| formula | space group | case | method | remark | result |
|---|---|---|---|---|---|
| WIr2Si2 | No. 164 | - | GGA-PBEsol | - | intrinsic resistivity at 300 K 34.6 μΩ cm |
| BaZrPb2O6 | P4mm | - | PBEsol0 | - | computed energy band gap 2.37 eV |
| Ti3Ru4Cu | No. 166 | - | PET-MAD-S 1.6 (machine-learned potential) | - | compression modulus 180 GPa |
| TiCo2Al | Fm-3m | on the lattice of TiAg2Al | r²SCAN | doubtful | min. optical phonon freq. at Γ (imag. as negative) 108.4 cm-1 |
| Ta3W2V | No. 123 | - | SevenNet-l3i5 (machine-learned potential) | - | compression modulus 235 GPa |
| TlAlS2 | No. 119 | - | RPA@r2SCAN | - | ΔEf -1.12 eV per atom |
| Cu2CdGeSe2S2 | P1 | - | r²SCAN | - | ΔEf -0.46 eV per atom |
| PdSn | No. 63 | - | r²SCAN | - | ΔEf -0.42 eV per atom |
| AlBNP | Pmm2 | +2.4% uniaxial strain along [001], other dimensions held | optB86b-vdW | - | electronic density of states near the Fermi level (within about 0.2 eV) 0.182 states/eV per atom; average electron speed at the Fermi level 7.877 10⁵ m/s |
| SrAgIn | No. 44 | -2.25% biaxial strain in the (001) plane, other dimensions held | PET-OMAD-S (machine-learned potential) | - | min. optical phonon freq. at Γ (imag. as negative) 65.59 cm-1 |
| La2PdAl6 | No. 164 | - | GGA-PBEsol | - | compression modulus 80 GPa |
| Ti2TaNbGe2 | No. 115 | - | rev-vdW-DF2 | - | volume per atom 17.2 Å³ per atom |
| SrCaPtAu | No. 216 | - | SG4 | - | volume per atom 23.4 Å³ per atom |
| HfTiCoNi | No. 38 | - | SevenNet-0 (machine-learned potential) | - | ΔEf -0.46 eV per atom |
| Mo6Sn2O | No. 225 | - | SG4 | - | electronic density of states near the Fermi level (within about 0.2 eV) 0.855 states/eV per atom |
| Cs2SiS3 | No. 12 | -1.5% uniaxial strain along [010] | HSE | - | computed minimum vertical band gap 4.067 eV |